Simulation summary

crystal; space group; system; theory; remark; conduction band minimum below the vacuum level [eV]
MgCdS2 (11-20); #166; 7.6 Å thick film; PBE; -; 4.35
InGaS2; -; isolated sheet; HSE06@PBE; doubtful; 4.09
2H-SiGe (11-20); -; 9.9 Å layer with hydrogen surface passivation; PBE; -; 3.26
ScGe2SbS5; #156; isolated sheet, 1L; LDA; doubtful; 5.79
GeSb2Se2Te2; #160; isolated sheet, 2-layer stack; rev-vdW-DF2; doubtful; 4.88
HfTiO4 (hafnium titanate); #4; (001) surface, 10.1 Å thick film; PBE; -; 1.79
W2Mo2SeS3Te4; -; sheet; PBE; doubtful; 4.48
pyrite-type ZnSe2; Pa-3; (110) surface, 4.4 Å film; PBEsol; -; 4.30
Sr2HfZrO6 (001); #14; 5.9 Å thick film; PBE; -; 1.79
BiIr2NbS8; -; isolated sheet; PBE; doubtful; 5.73
PtSTe; -; isolated sheet; optB88-vdW; doubtful; 5.64
Ruddlesden-Popper Ba2ZrS4 (100); -; 4.9 Å thick film; PBEsol; -; 3.06
Mg2SSe (11-20); #160; 6.1 Å thick film; r2SCAN; -; 2.77
BiSb5Te9; #8; isolated sheet, 2-layer stack; PBEsol+D3(BJ); -; 4.34
Ga5As4Sb (100); #44; 8.2 Å thick film; HSE06@PBE; -; 3.70
In2GaAl2As5; Cm; (010) surface, 4.1 Å film; LDA; -; 3.71
InNbP2Br2; Pm; sheet, 2 layers; HSE06@PBE; doubtful; 5.31
Ga2AlP3; P3m1; (11-20) surface, 3.9 Å film; PBE; -; 3.73
In2GaAs3; -; (11-20) film, about 11 Å thick ({110} on the underlying cubic axes), with Sb for the outermost As; HSE06@PBE; -; 3.93
rhombohedral tetraaluminium tricarbide (11-20); #166; 6.7 Å thick film; rev-vdW-DF2; -; 3.55
Ca2PI; R-3m; (11-20) surface, 8.6 Å film; PBE; -; 2.40
Si3H; -; sheet, with Br for the outermost H; HSE06; -; 4.23
Sc2O3 (scandium sesquioxide); #167; (0001) surface, 7.1 Å thick film; LDA; -; 3.95
B1 yttrium(III) nitride (001); -; 12.1 Å thick film; r2SCAN; -; 2.70